First-principles data

crystal, space group, system, method, remark, result
cryolite-type Na3FeF6, -, -, r²SCAN+U and HSE06, -, ν of the strongest IR band 461 1/cm; integrated intensity of the strongest infrared absorption band 365 km/mol; total IR intensity 2091 km/mol; highest LO frequency of the IR-active modes 574 1/cm
Ca2AuAs, Fm-3m, T = 300 K, r²SCAN, -, percentage ratio of third-order to harmonic forces under classical thermal sampling 24; four-phonon scattering as a percentage of all scattering of heat-carrying phonons 14; wave-like tunneling share of κ_L in percent 13
SrAu2SnS4, I222, -, r²SCAN with spin–orbit coupling, "The undoped crystal's own electrons and holes change the coefficient by 10 μV/K or more up to 10¹⁸ per cm³ at 900 K, and the second set's often at heavier doping and lower temperature too. Those values hang on the gap, and on giving electrons and holes the same relaxation time. r2SCAN usually makes a gap too narrow. HSE06 gives these bands a gap of 1.50 eV", 600 K conductivity-to-relaxation-time ratio (undoped) 0.00015 ×10¹⁸ per Ω m s; 900 K conductivity-to-relaxation-time ratio (undoped) 0.0072 ×10¹⁸ per Ω m s
CaO2, Immm, valence-band holes, HSE06 with spin–orbit coupling, -, highest power factor normalised by the relaxation time at 300 K 12 ×10¹⁰ W/(m K² s); highest power factor normalised by the relaxation time at 600 K 40 ×10¹⁰ W/(m K² s); highest power factor normalised by the relaxation time at 900 K 65 ×10¹⁰ W/(m K² s)